Compound	Symmetry	System	Method	Remark	Result
diamond cubic Si	Fd-3m	In on Si's site next to Sn on Si's site, charge 0, spin 1/2, about C3v symmetry, nucleus: Sn with 3 Si at 2.52 Å and 1 In at 2.80 Å, part of the defect and with the most spin	r²SCAN on HSE06 geometries	-	local spin population from Voronoi analysis 0.232 electrons
monoclinic HfO2	-	silicon–vacancy defect pair (Si_Hf–V_O), charge +1, spin 1/2, on the O site with 3 Hf at a mean 2.08 Å, about C1 symmetry, nucleus: Hf with 6 O at 2.02 to 2.29 Å, 3.8 Å from the atom with the most spin	HSE06	this charge is never the stable one	local spin population from Voronoi analysis 0.292 electrons; PAW-sphere s spin population of the atom 0.007 electrons; N_p↑ − N_p↓ in the atom's PAW sphere 0.007 electrons; d-orbital spin population in the atom's PAW sphere 0.129 electrons
beta-Si3N4	-	sulfur substitutional on nitrogen, charge -2, spin 1/2, on the N site with 3 Si at a mean 1.74 Å, about C1 symmetry, nucleus: Si with 4 N at 1.70 to 1.75 Å, 5.49 Å from the atom with the most spin	r²SCAN on HSE06 geometries	this charge is never the stable one	local spin population from Voronoi analysis 0.006 electrons
zinc-blende SiGe	F-43m	P on Ge's site next to a vacancy of Si, an ordered alloy, charge -1, spin 1, about C3v symmetry, nucleus: Ge with 4 Si at 2.40 to 2.41 Å, 4.09 Å from the atom with the most spin, mean of 3 alike	PBEsol on HSE06 geometries	the ground state is unsure	local spin population from Voronoi analysis 0.025 electrons
4H-SiC	P63mc	P on Si's site next to interstitial C, 4H polytype, charge 0, spin 1/2, on the hexagonal site of Si, about Cs symmetry, nucleus: Si with 5 C at 1.86 to 2.21 Å, 2.21 Å from the atom with the most spin, mean of 2 alike	DD-PBE0 on HSE06 geometries	-	local spin population from Voronoi analysis 0.034 electrons
alpha-quartz SiO2	-	platinum interstitial, charge +1, spin 1/2, about C2 symmetry, nucleus: Si with 4 O at 1.59 to 1.67 Å, 2.78 Å from the atom with the most spin, mean of 2 alike	PBEsol on HSE06 geometries	-	local spin population from Voronoi analysis 0.000 electrons